DFT results

At the HSE06 hybrid DFT level, a neutral Sb interstitial in CsKSb3 (Fmmm) (30-atom cell, from the pure elements) (remark: doubtful: it includes the strain energy of another functional's geometry) shows a defect formation energy of 0.9 eV.
According to PBEsol+DMFT, Ca2Nb3O8 (C2/m, no. 12) has a largest local d moment surviving at long times in the paramagnet of 0.362 Bohr magnetons and a largest instantaneous d-electron local moment of 1.443 Bohr magnetons.
At the DFT (PBEsol) level, Bi substituting for Sn (site 1 of 2) in MgGeSn2O6 (R3) (1 in 8) shows a substitution energy of 1.6 eV.
Measurements on CuInS2 (tetragonal, I-42d) find a band gap of 1.5 eV (direct). At the HSE03+SOC level, CuInS2 (Pnma, no. 62) shows a theoretical Eg of 1.2 eV.
According to HSE06 hybrid DFT, the (100) surface of Li2TlAsS4 (I-42m) (16.5 Å film) has a surface energy of 0.2 J/m^2.
At the DFT-LDA level, ZrSe2I2 (C2/m, no. 12) shows a hole conductivity effective mass (directional harmonic mean) of 1.810 m₀.
According to PET-MAD-S 1.6 (machine-learned potential), BeCdHgTe3 (Cm, no. 8) has a cell volume per atom of 30 Å³ per atom.
According to BEEF-vdW, MgPb3Sn2Se6 (P3m1) has an arithmetic mean of the Voigt and Reuss shear moduli of 25.08 GPa, a Hill Young's modulus EH of 63.70 GPa, a second-order elastic constant C11 of 74.05 GPa and a second-order elastic constant C12 of 29.55 GPa.
At the AM05 level, Sr2AuZn4Sn3 (C222, no. 21) shows a mean density of states in a window of roughly ±0.4 eV centred on EF of 0.331 states/eV per atom.
At the r2SCAN meta-GGA level, Ni_Cu (site 3 of 9) in Pd2AgCu9Sn4 (Pm, no. 6) (1 of 18 replaced) shows a mean density of states in a window of roughly ±0.4 eV centred on EF of 0.309 states/eV per atom.
At the sX-LDA level, MgPb2SSe2 (P3m1, no. 156) shows a theoretical Eg (direct) of 0.897 eV.
At the HSE06+D3 level, Hf2SnSe6 (P-31m, no. 162) shows a cell volume per atom of 26 Å³ per atom.